Simulation summary

Crystal	Symmetry	Case	Method	Result
Ca2RhCuGa	Imm2	at 1.5 GPa	r2SCAN	maximum first-shell bond length around calcium 3.547 Å; dilatation ΔV/V -2.186 %
Ca2Mg3Pd2	No. 12	+1% isotropic strain within the (001) plane	r2SCAN	maximum first-shell bond length around calcium 3.778 Å; lattice strain Δd/d0 of the (001) planes -0.968 %
double perovskite tricalcium tungstate	-	-1.2% isotropic strain within the (100) plane	HSE06	maximum first-shell bond length around calcium 2.714 Å; lattice strain Δd/d0 of the (100) planes 0.924 %
BaCaMo4O8	No. 38	ε_[001] = +3.6%, uniaxial	r2SCAN	maximum first-shell bond length around calcium 2.594 Å
Ca2La4CoNi3	Cm	+1% biaxial strain in the (001) plane	r2SCAN	maximum first-shell bond length around calcium 3.434 Å; lattice strain Δd/d0 of the (001) planes -1.171 %
CaScZn4	No. 47	-	r2SCAN	maximum first-shell bond length around calcium 3.338 Å
Ca6S5Se	No. 12	ε_[100] = -1%, uniaxial	r2SCAN	maximum first-shell bond length around calcium 2.911 Å; mean transverse strain ε_trans 0.238 %
CaO2 (calcium dioxide)	No. 63	+3% isotropic strain within the (001) plane	HSE06	maximum first-shell bond length around calcium 2.460 Å; lattice strain Δd/d0 of the (001) planes -1.272 %